{"formula": "orthorhombic Al5 Ru1", "sg": "Pmmm", "xc": "optPBE-vdW", "calculated energy gap [eV]": 0.00}
{"formula": "orthorhombic Hg1 Se3 Te1 Zn3", "sg": "Pmm2", "xc": "HISS", "minimum optical phonon frequency ω_min at the Γ point (imaginary modes negative) [cm⁻¹]": 34.25}
{"formula": "TaPd5", "sg": "Cmmm", "case": "+2.4% biaxial strain in the (010) plane", "xc": "DFT-HSE06", "mean atomic volume [Å³/atom]": 15.4}
{"formula": "IrAlCu2", "sg": "P4mm", "xc": "DFT-PBEsol", "mean ρ0 × λ over crystal directions [10⁻¹⁶ Ω m²]": 13.19, "ρλ perpendicular to the c-axis [10⁻¹⁶ Ω m²]": 10.57, "ρλ along the c-axis [10⁻¹⁶ Ω m²]": 26.04, "Poisson's ratio (Voigt–Reuss–Hill average)": 0.331}